* La2Pt6SiSb (Pmmn): r2SCAN mean Bader basin volume (La) 21.1 Å³, mean Bader basin volume (Pt) 22.6 Å³, mean Bader basin volume (Si) 9.5 Å³, mean Bader basin volume (Sb) 21.9 Å³
* CaYPt (Pnma, orthorhombic): r2SCAN mean Bader basin volume (Ca) 15.6 Å³, mean Bader basin volume (Y) 18.4 Å³, mean Bader basin volume (Pt) 44.2 Å³
* Zn$_{3}$Ga$_{2}$Al (P6$_{3}$/mmc, hexagonal): r2SCAN mean Bader basin volume (Zn) 15.4 Å³, mean Bader basin volume (Ga) 16.6 Å³, mean Bader basin volume (Al) 14.9 Å³
* MgZrRhZn (F-43m, cubic): r2SCAN mean Bader basin volume (Mg) 5.6 Å³, mean Bader basin volume (Zr) 14.6 Å³, mean Bader basin volume (Rh) 27.3 Å³, mean Bader basin volume (Zn) 19.8 Å³
* normal spinel Mg2TiO4 (Fd-3m): r2SCAN mean Bader basin volume (Mg) 4.5 Å³, mean Bader basin volume (Ti) 8.2 Å³, mean Bader basin volume (O) 14.1 Å³
* Ni$_{2}$CuZn$_{9}$ (P-1, triclinic): r2SCAN mean Bader basin volume (Ni) 12.7 Å³, mean Bader basin volume (Cu) 13.0 Å³, mean Bader basin volume (Zn) 12.9 Å³
* Ta$_{2}$CoIrGe$_{2}$ (Pm, monoclinic): r2SCAN mean Bader basin volume (Ta) 14.4 Å³, mean Bader basin volume (Co) 14.4 Å³, mean Bader basin volume (Ir) 22.0 Å³, mean Bader basin volume (Ge) 17.0 Å³
* YAu$_{2}$O$_{4}$ (C2/c, monoclinic): r2SCAN mean Bader basin volume (Y) 12.2 Å³, mean Bader basin volume (Au) 16.0 Å³, mean Bader basin volume (O) 11.4 Å³
* Yb$_{4}$As$_{3}$ (I-43d, cubic): r2SCAN mean Bader basin volume (Yb) 17.0 Å³, mean Bader basin volume (As) 33.3 Å³
* Y$_{11}$Ni$_{4}$Zn$_{9}$ (Cmmm, orthorhombic): r2SCAN mean Bader basin volume (Y) 17.1 Å³, mean Bader basin volume (Ni) 20.8 Å³, mean Bader basin volume (Zn) 25.6 Å³
* SrNiPd$_{2}$In$_{4}$ (R-3m, rhombohedral): r2SCAN mean Bader basin volume (Sr) 22.0 Å³, mean Bader basin volume (Ni) 14.3 Å³, mean Bader basin volume (Pd) 22.6 Å³, mean Bader basin volume (In) 23.2 Å³
* ZrNbTe$_{4}$ (C2/m, monoclinic): r2SCAN+rVV10 mean Bader basin volume (Zr) 14.8 Å³, mean Bader basin volume (Nb) 15.9 Å³, mean Bader basin volume (Te) 35.5 Å³
* Sc2Ni3Si (P63/mmc): r2SCAN mean Bader basin volume (Sc) 10.5 Å³, mean Bader basin volume (Ni) 14.9 Å³, mean Bader basin volume (Si) 15.9 Å³
* PbCo$_{2}$SbO$_{6}$ (R3, rhombohedral): r2SCAN+U mean Bader basin volume (Pb) 25.3 Å³, mean Bader basin volume (Co) 8.4 Å³, mean Bader basin volume (Sb) 9.3 Å³, mean Bader basin volume (O) 14.0 Å³
* Y2MnRh4P3 (P-4m2): r2SCAN mean Bader basin volume (Y) 14.4 Å³, mean Bader basin volume (Mn) 11.5 Å³, mean Bader basin volume (Rh) 17.9 Å³, mean Bader basin volume (P) 16.2 Å³
* Mo$_{3}$Se$_{3}$I (R-3, rhombohedral): r2SCAN mean Bader basin volume (Mo) 14.2 Å³, mean Bader basin volume (Se) 27.8 Å³, mean Bader basin volume (I) 37.1 Å³
* Mn$_{2}$Te$_{3}$ (P6$_{3}$/mcm, hexagonal): r2SCAN mean Bader basin volume (Mn) 13.0 Å³, mean Bader basin volume (Te) 34.6 Å³
* Mg$_{3}$MnO$_{4}$ (Pmmm, orthorhombic): r2SCAN+U mean Bader basin volume (Mg) 4.6 Å³, mean Bader basin volume (Mn) 9.1 Å³, mean Bader basin volume (O) 13.8 Å³
* LuAu$_{4}$ (I4/m, tetragonal): r2SCAN mean Bader basin volume (Lu) 12.9 Å³, mean Bader basin volume (Au) 19.9 Å³
* Y$_{3}$Sn$_{2}$Si$_{2}$ (C2/m, monoclinic): r2SCAN mean Bader basin volume (Y) 17.3 Å³, mean Bader basin volume (Sn) 34.4 Å³, mean Bader basin volume (Si) 23.4 Å³
* Ra$_{2}$PuO$_{2}$(PO$_{4}$)$_{2}$ (C2/m, monoclinic): r2SCAN+U mean Bader basin volume (Ra) 28.8 Å³, mean Bader basin volume (Pu) 14.5 Å³, mean Bader basin volume (P) 2.9 Å³, mean Bader basin volume (O) 16.6 Å³
* HfTaCr (Imma, orthorhombic): r2SCAN mean Bader basin volume (Hf) 16.0 Å³, mean Bader basin volume (Ta) 21.2 Å³, mean Bader basin volume (Cr) 16.3 Å³
* C7H8O2 (P21/c): r2SCAN+rVV10 mean Bader basin volume (C) 8.8 Å³, mean Bader basin volume (H) 6.0 Å³, mean Bader basin volume (O) 15.6 Å³
* ScMgNb (P4/nmm): r2SCAN mean Bader basin volume (Sc) 14.9 Å³, mean Bader basin volume (Mg) 24.3 Å³, mean Bader basin volume (Nb) 25.8 Å³